Calculated properties

| Crystal | Symmetry | System | Theory | Remark | σp (direct multiphonon, 300 K, q = +3) [cm²] |
|---|---|---|---|---|---|
| 4H-carborundum | P6_3mc, no. 186 | Ti_i, N↑ − N↓ equivalent to 0 μB at q = +4 and 1 μB at q = +3 | HISS + one-dimensional multiphonon theory with HSE06 coupling | an unsure charge correction; the carrier changes its orbital on the way; the repulsion is overstated; depends on where the coupling is taken; such values missed their lab check badly, and real capture can be far faster | 1.1e-22 |